Calculated properties

Cs$_{2}$K$_{2}$LiInSn$_{3}$ [Cc] by HSE06 → calculated electronic band gap 1.08 eV
ZnSiO$_{3}$ [C2/c] by HSE06 → calculated electronic band gap 4.60 eV
Cu$_{2}$ZnO$_{2}$ [P2$_{1}$2$_{1}$2$_{1}$] by r2SCAN → calculated electronic band gap 1.07 eV
MgB$_{4}$ON$_{4}$ [P3m1] by HSE06 → calculated electronic band gap 5.50 eV